TiN(111) with a mixed O/OH termination (O:OH = 2:1) filling all sites of the next N layer, O atom (in C4H8O; bonded to C, and to 3 Ti of the surface) of reacted butanal (turned into C4H9O2 (with OH from the slab, on Ti)), coverage 1.08 × 10¹⁴ cm⁻² by PBEsol ΔSCF on r2SCAN+rVV10 geometries (remark: its lab check passed, but had no case like this; an idealized termination; other products may be lower) -> core-level O 1s binding energy (from the Fermi level, calibrated to one measured line) 531.74 eV
H_fcc/Ru(0001) at θ_H = 1, O atom (in H2O2; bonded to H and O; donating an H bond to O) of reacted O3 (split into H2O2 (with H2 from the slab, on Ru) and O (on Ru)), coverage 0.99 × 10¹⁴ cm⁻² by r2SCAN ΔSCF on r2SCAN+rVV10 geometries (remark: other products may be lower) -> core-level O 1s binding energy (from the Fermi level, calibrated to one measured line) 531.75 eV
amorphous Al2O3 with 7.2 OH groups/nm², surface O atom (bonded to H and Al, and to Hf of the adsorbate; 0.5 Å below the adsorbate-free surface's top heavy atom) beside reacted Hf(NEtMe)4 (turned into C12H33HfN4 (with H from the slab, on O)), coverage 0.45 × 10¹⁴ cm⁻² by HSE06 ΔSCF on r2SCAN+rVV10 geometries (remark: its lab check passed, but had no case like this; one small patch, and a learned potential made the glass; the surface is metastable, as it has a lower form; other products may be lower) -> core-level O 1s binding energy (from the vacuum level of the adsorbate-free surface, calibrated to one measured line) 537.03 eV, core-level O 1s binding-energy shift (relative to the substrate's own line) 1.03 eV
surface-hydroxylated m-HfO2(-111) (2.3 OH_t and 2.3 OH_br per nm²), surface O atom (bonded to Hf, and to Ta of the adsorbate; 0.1 Å above the adsorbate-free surface's top heavy atom) beside reacted Ta(NMe2)5 (turned into C10H31N5Ta (with H from the slab, on Hf and O)), coverage 0.76 × 10¹⁴ cm⁻² by HSE06 ΔSCF on r2SCAN+rVV10 geometries (remark: its lab check passed, but had no case like this; other products may be lower) -> core-level O 1s binding energy (from the vacuum level of the adsorbate-free surface, calibrated to one measured line) 534.37 eV, core-level O 1s binding-energy shift (relative to the substrate's own line) -0.83 eV
Si0.5Ge0.5(100) with Si–OH and Ge–H on every dimer, alternating sides along the dimer row, O atom (bonded to Mo; one of 2 alike) of intact adsorbed MoO2Cl2, coverage 0.82 × 10¹⁴ cm⁻² by r2SCAN ΔSCF on r2SCAN+rVV10 geometries (remark: its lab check passed, but had no case like this; one random arrangement of the alloy; at best metastable, as a reacted form is lower; less sure, as electrons probably drifted into a level that the hole pulls down) -> core-level O 1s binding energy (from the vacuum level of the adsorbate-free surface, calibrated to one measured line) 535.14 eV
amorphous Al2O3 between W(110) electrodes, O atom (bonded to 1 Al at 1.82 Å and 3 W at 2.19 to 2.28 Å; 1.5 Å outside the electrode's outer plane) in a stack by r2SCAN ΔSCF (remark: atoms' shifts narrowly missed their lab check; one small model of the interface; the stack has a lower, rebuilt form; the oxide's binding energies are probably too high) -> core-level O 1s binding energy (from the Fermi level, calibrated to one measured line) 531.43 eV
α-cristobalite SiO2(101) with 4.9 Q³ silanols/nm², O atom (in Cl2HMoO2; bonded to H and Mo; donating an H bond to O) of the adsorbed product of the step O-MoOCl3* + H2O → O-MoOCl2(OH)* + HCl (earlier: MoOCl4 binds at O-H and loses Cl as HCl), coverage 0.61 × 10¹⁴ cm⁻² by HSE06 ΔSCF on r2SCAN+rVV10 geometries (remark: its lab check passed, but had no case like this; the product may have lower forms) -> core-level O 1s binding energy (from the vacuum level of the adsorbate-free surface, calibrated to one measured line) 537.53 eV, core-level O 1s binding-energy shift (relative to the substrate's own line) -0.43 eV
bare Si(100), with buckled dimers (p(2×2)), O atom (bonded to C, and to Si of the surface; O-C 1.31 Å, O-surface Si 1.83 Å) of intact adsorbed W(CO)6, coverage 0.85 per nm² by r2SCAN ΔSCF on r2SCAN+rVV10 geometries (remark: its lab check passed, but had no case like this; at best metastable, as a reacted form is lower; less sure, as electrons probably drifted into a level that the hole pulls down) -> core-level O 1s binding energy (from the vacuum level of the adsorbate-free surface, calibrated to one measured line) 537.26 eV
hydroxylated anatase TiO2(001), with 4.7 terminal OH per nm², surface O atom (bonded to Ti, and to Si of the adsorbate; accepting an H bond from O; 0.1 Å above the adsorbate-free surface's top heavy atom) beside the adsorbed product of the step O-H* + SiMe3(NMe2) → O-SiMe3* + HNMe2, coverage 0.78 per nm² by r2SCAN ΔSCF on r2SCAN+rVV10 geometries (remark: its lab check passed, but had no case like this; the real surface's full reconstruction is left out; the product may have lower forms) -> core-level O 1s binding energy (from the vacuum level of the adsorbate-free surface, calibrated to one measured line) 536.28 eV, core-level O 1s binding-energy shift (relative to the substrate's own line) 0.63 eV, initial-state part of the O 1s shift (relative to the substrate's own line) -0.19 eV, final-state (screening) part of the O 1s shift (relative to the substrate's own line) 0.82 eV
amorphous HfO2 sandwiched between TiN(001) electrodes, O atom (bonded to 2 Hf at 1.99 to 2.11 Å and 1 Ti at 2.11 Å; 2.1 Å into the amorphous HfO2 from the electrode's outer plane) in a stack by r2SCAN ΔSCF (remark: atoms' shifts narrowly missed their lab check; one small model of the interface; the stack has a lower, rebuilt form; the oxide's binding energies are probably too high) -> core-level O 1s binding energy (from the Fermi level, calibrated to one measured line) 530.70 eV
amorphous InGaZnO4 with 6.9 OH groups/nm², O atom (in H3OSi; bonded to H and Si; accepting an H bond from O, donating an H bond to O) of the adsorbed product of the step O-SiH3* + H2O → O-SiH2(OH)* + H2 (earlier: SiH3(NiPr2) binds at O-H and loses NiPr2 as HNiPr2), coverage 0.86 × 10¹⁴ cm⁻² by r2SCAN ΔSCF on r2SCAN+rVV10 geometries (remark: its lab check passed, but had no case like this; one small patch, and a learned potential made the glass; the surface is metastable, as it has a lower form; the product may have lower forms) -> core-level O 1s binding energy (from the vacuum level of the adsorbate-free surface, calibrated to one measured line) 536.54 eV, core-level O 1s binding-energy shift (relative to the substrate's own line) 1.99 eV, initial-state part of the O 1s shift (relative to the substrate's own line) 0.17 eV, final-state (screening) part of the O 1s shift (relative to the substrate's own line) 1.82 eV
bare (010) surface of NiSi (space group Pnma, b < a and b < c), O atom (bonded to W, and to Si of the surface) of intact adsorbed WOCl4, coverage 0.89 × 10¹⁴ cm⁻² by RPBE ΔSCF on r2SCAN+rVV10 geometries (remark: its lab check passed, but had no case like this; the thin slab distorts; the surface is metastable, as it has a lower form; at best metastable, as a reacted form is lower) -> core-level O 1s binding energy (from the Fermi level, calibrated to one measured line) 530.99 eV
Ir(111) with one fcc-bound O atom per four top-layer Ir atoms (2×2 periodicity), surface O atom (bonded to Ir, and to C and Al of the adsorbate; 0.9 Å above the adsorbate-free surface's top heavy atom) beside reacted AlMe2(OiPr) (split into C4H10AlO (on Ir and O) and CH3 (on O)), coverage 0.98 × 10¹⁴ cm⁻² by RPBE ΔSCF on r2SCAN+rVV10 geometries (remark: its lab check passed, but had no case like this; other products may be lower) -> core-level O 1s binding energy (from the Fermi level, calibrated to one measured line) 531.14 eV
clean Ge(100)-p(2×2) with buckled dimers, O atom (in O2; bonded to O, and to Ge of the surface; one of 2 alike) of reacted O3 (split into O (on Ge) and O2 (on Ge)), coverage 0.78 × 10¹⁴ cm⁻² by r2SCAN ΔSCF on r2SCAN+rVV10 geometries (remark: other products may be lower; less sure, as electrons probably drifted into a level that the hole pulls down) -> core-level O 1s binding energy (from the vacuum level of the adsorbate-free surface, calibrated to one measured line) 536.10 eV
hydroxylated monoclinic ZrO2(-111) surface (4.5 bridging OH/nm²), O atom (in C2F3O2; bonded to C; accepting 2 H bonds from O) of reacted CF3COOH (split into C2F3O2 (on Zr) and H (on O)), coverage 0.75 × 10¹⁴ cm⁻² by PBEsol ΔSCF on r2SCAN+rVV10 geometries (remark: its lab check passed, but had no case like this; other products may be lower) -> core-level O 1s binding energy (from the vacuum level of the adsorbate-free surface, calibrated to one measured line) 537.12 eV, core-level O 1s binding-energy shift (relative to the substrate's own line) 2.29 eV
bare TiSi2 (001) substrate (C54 phase), O atom (bonded to C, and to Ti of the surface) of intact adsorbed acetylacetone (enol), coverage 0.64 × 10¹⁴ cm⁻² by r2SCAN ΔSCF on r2SCAN+rVV10 geometries (remark: its lab check passed, but had no case like this; the thin slab distorts; the surface is metastable, as it has a lower form) -> core-level O 1s binding energy (from the Fermi level, calibrated to one measured line) 531.45 eV
pristine Rh(111), O atom (in C5O5W; bonded to C, and to Rh of the surface) of the adsorbed product of the step W(CO)5* → W(CO)4* + CO* (earlier: W(CO)6 dissociates at its bond to CO), coverage 1.01 × 10¹⁴ cm⁻² by r2SCAN ΔSCF on r2SCAN+rVV10 geometries (remark: its lab check passed, but had no case like this; the product may have lower forms) -> core-level O 1s binding energy (from the Fermi level, calibrated to one measured line) 531.09 eV
gaseous triethoxoantimony (Sb(OEt)3), O atom (bonded to C and Sb; one of 3 alike), molecule in vacuo by PBEsol ΔSCF on r2SCAN+rVV10 geometries (remark: its lab check passed, but lacked some of these elements) -> core-level O 1s binding energy (from the vacuum level, calibrated to one measured line) 537.10 eV, core-level O 1s binding-energy shift (relative to O bonded to 2 H in gaseous H2O) -2.80 eV
bare Cu(111), O atom (bonded to H and C) of intact adsorbed tBuCOOH, coverage 1.14 per nm² by RPBE ΔSCF on r2SCAN+rVV10 geometries (remark: its lab check passed, but had no case like this) -> core-level O 1s binding energy (from the Fermi level, calibrated to one measured line) 533.44 eV
TiN(001)/a-SiO2/TiN(001) stack with 1.7 extra O atoms per nm², added O atom (bonded to 1 Si at 1.71 Å and 1 Ti at 1.78 Å with an angle of 110°; 2.0 Å into the amorphous SiO2 from the electrode's outer plane) at interstitial O (2.0 Å into the amorphous SiO2 from the electrode's outer plane) in a stack by PBEsol ΔSCF on r2SCAN geometries (remark: atoms' shifts narrowly missed their lab check; one small model of the interface; the oxide's binding energies are probably too high) -> core-level O 1s binding energy (from the Fermi level, calibrated to one measured line) 529.99 eV
Ru(0001)/amorphous Al2O3/Ru(0001) stack, O atom (bonded to 3 Al at 1.74 to 1.85 Å; 3.5 Å into the amorphous Al2O3 from the electrode's outer plane) in a stack by r2SCAN ΔSCF (remark: atoms' shifts narrowly missed their lab check; one small model of the interface; the stack has a lower, rebuilt form; the oxide's binding energies are probably too high) -> core-level O 1s binding energy (from the Fermi level, calibrated to one measured line) 531.34 eV
gaseous bis(1-dimethylamino-2-methyl-2-propoxo)tin (Sn(dmamp)2), O atom (bonded to C and Sn; one of 2 alike), molecule in vacuo by PBEsol ΔSCF on r2SCAN+rVV10 geometries -> core-level O 1s binding energy (from the vacuum level, calibrated to one measured line) 535.34 eV, core-level O 1s binding-energy shift (relative to O bonded to 2 H in gaseous H2O) -4.56 eV
Mo(110) surface with a 1/2 ML (2×1) oxygen overlayer in threefold sites, O atom (bonded to N, and to Mo of the surface) of intact adsorbed NO, coverage 0.89 × 10¹⁴ cm⁻² by RPBE ΔSCF on r2SCAN+rVV10 geometries (remark: a bond of the surface opens) -> core-level O 1s binding energy (from the Fermi level, calibrated to one measured line) 530.99 eV
amorphous Ta2O5 with 4.7 OH groups/nm², surface O atom (bonded to H and Ta; 0.3 Å below the surface's top heavy atom) by PBEsol ΔSCF on r2SCAN+rVV10 geometries (remark: its lab check passed, but had no case like this; one small patch, and a learned potential made the glass; the surface is metastable, as it has a lower form) -> core-level O 1s binding energy (from the vacuum level, calibrated to one measured line) 537.31 eV, core-level O 1s binding-energy shift (relative to the substrate's own line) 1.97 eV